Crystal; System; Method; Remark; Result
(110)-oriented silicon in which every top surface atom carries one H atom; etch step (*Si)(*SiH)2SiH + H2O(g) → (*SiH)2SiH(OH) + *SiH (H2O breaking the Si-Si back bond), periodic slab with a lateral area of 1.25 nm²; HSE06-D3(BJ)//r²SCAN+rVV10 with a ωB97M-V cluster correction; not checked against measurements; "pre-reaction adsorption energy (negative = favorable) -0.12 eV; energy change on forming the product from the separated reactants -0.22 eV"
α-cristobalite SiO2(101) with 4.9 single Si-OH groups per nm²; "reaction La-O-H* + HfCl4 → La-O-HfCl3* + HCl (next cycle's ligand exchange; following O-H* + LaCp3 → O-La(C5H5)2* + CpH and then O-La(C5H5)2* + H2O → O-La(C5H5)(OH)* + CpH and then O-La(C5H5)(OH)* + H2O → O-La(OH)2* + CpH; the grafted La is bonded to two O and two OH of the surface), 1.63 nm² slab cell"; rev-vdW-DF2//r²SCAN+rVV10; "not checked against measurements; the reference surface relaxed to a lower form"; "adsorption energy prior to reaction, negative for binding -2.28 eV; reaction energy ΔE, separated reactants → separated products, at the most favorable site found -0.50 eV"